We ran LDA on the mercury zinc telluride HgZnTe2 [No. 160] (+4.5% shear, axes [1-100] and [0001]) (remark: doubtful: the gap is so narrow that the bands may be crossed or inverted) and found that its computed energy gap is 0.02 eV.
When the Ni-Ag compound NiAg3 [No. 25] is calculated with PBE, the mean atomic volume is 16.1 Å3/atom.
We ran PET-OMAD-S (machine-learned potential) on Ga5P3As2 [No. 119] and found that its enthalpy of formation is -0.36 eV atom⁻¹.
When K2Se3 [Cmc21] is calculated with r2SCAN, the conduction-band effective mass is 0.48 m₀.
When YAuOSe [No. 160] is calculated with PBEsol, the DOS within ~0.2 eV of EF is 0.233 states/eV per atom and the average vF is 2.597 10⁵ m/s.
When VPtS2Se2 [No. 12] (uniaxial [001] strain of +3%, laterally clamped) is calculated with PBE+D3(BJ), the magnetization M is 0.20 μB per atom.
When iron triantimonide (FeSb3) [No. 204] (+1.5% shear, axes [110] and [001]) is calculated with PBEsol, the magnetization M is 0.24 μB per atom.
When the barium hafnium germanide BaHfGe [No. 129] is calculated with MACE-MPA-0 (machine-learned potential), the enthalpy of formation is -0.44 eV atom⁻¹.
We ran PBE on the lanthanum palladium zinc oxide La4PdZnO8 [No. 12] and found that its enthalpy of formation is -2.55 eV atom⁻¹.
When K2Na2H4SeS3 [Cm] is calculated with PBE, the conduction-band effective mass is 0.36 m₀.
We ran HSE06@PBE on a two-dimensional structure of Sb4Se3S3 (remark: doubtful) and found that its electron affinity is 3.55 eV.
We ran HSE06@PBE on Al2AsP [No. 11] and found that its computed min. direct gap is 0.962 eV.
When Hg4S2TeSe [P-4m2] (+3.6% biaxial strain in the (110) plane, other dimensions held) is calculated with PBEsol, the mean nearest-neighbour distance is 2.677 Å, the smallest first-neighbour distance of tellurium is 2.846 Å and the d_max from Te to its first coordination shell is 2.850 Å.
When the indium gallium aluminum phosphide InGaAl2P4 [No. 160] is calculated with GFN1-xTB (tight binding), the mean atomic volume is 22.7 Å3/atom.
We ran PET-OMAD-S (machine-learned potential) on the copper thallium indium selenide Cu2TlInSe4 [No. 82] and found that its enthalpy of formation is -0.30 eV atom⁻¹.
We ran r2SCAN on the tantalum niobium nitride TaNbN2 [No. 8] (biaxial ε∥ = -1%, (010) plane) and found that its mean atomic volume is 12.8 Å3/atom.
We ran PBE on Ta4C3N [No. 221] and found that its arithmetic mean of the Voigt and Reuss shear moduli is 205.9 GPa, its E_Hill is 510.8 GPa, its C11 is 748.5 GPa, its C12 is 117.4 GPa, its C44 is 153.7 GPa and its VRH Poisson's ratio is 0.240.
When cubic CuRh2O4 is calculated with PBE (remark: doubtful), the DOS within ~0.4 eV of EF is 0.643 states/eV per atom and the DOS spin polarization near EF is -29.09 %.
Experimentally, unstrained GaN (cubic, F-43m) has a band gap of 3.3 eV. When zincblende gallium nitride [No. 216] (uniaxial [001] strain of +2.25%, laterally clamped) is calculated with PBE0@PBE, the computed min. direct gap is 3.176 eV.
We ran PBEsol on tin (Sn) [No. 129] (uniaxial [001] strain of +1%) and found that its mean transverse normal strain is 3.104 %.
We ran PET-OMat-S (machine-learned potential) on the niobium cobalt aluminum sulfide Nb2CoAlS2 [No. 6] (remark: without LO-TO splitting) and found that its highest-frequency Γ mode without LO–TO splitting is 404 cm⁻¹.
We ran HSE03 on the scandium aluminum nitride ScAlN2 [No. 156] (at 16 GPa) and found that its computed min. direct gap is 3.091 eV.
When cubic cesium lead fluoride [No. 221] is calculated with PBE+D3(BJ), the computed energy gap is 2.78 eV.
When the lanthanum yttrium gallium oxide LaYGa2O6 [No. 123] is calculated with PBEsol, the enthalpy of formation is -2.64 eV atom⁻¹.